At the DFT-r2SCAN level, Cr<sub>2</sub>BaS<sub>4</sub> (Pmmn) (at 600 kelvin) shows a Λ<sub>median</sub> of heat-carrying phonons of 11 nm, a median heat-carrier speed of 2.8 km/s and a median relaxation time τ of the heat carriers of 4.4 ps.
At the r2SCAN+rVV10 level, BaIn2Te4 (Cccm) (at 600 K) shows a Λ<sub>median</sub> of heat-carrying phonons of 15 nm, a median heat-carrier speed of 1.4 km/s and a median relaxation time τ of the heat carriers of 10 ps.
According to DFT-r2SCAN, CaTeO<sub>4</sub> (Pbcn) (at 600 kelvin) has a Λ<sub>median</sub> of heat-carrying phonons of 24 nm, a median heat-carrier speed of 2.6 km/s and a median relaxation time τ of the heat carriers of 7.8 ps.
At the r2SCAN+rVV10 level, Bi<sub>2</sub>EuCaCs<sub>2</sub> (P-4m2) (at 300 kelvin) shows a Λ<sub>median</sub> of heat-carrying phonons of 26 nm, a median heat-carrier speed of 1.3 km/s and a median relaxation time τ of the heat carriers of 19 ps.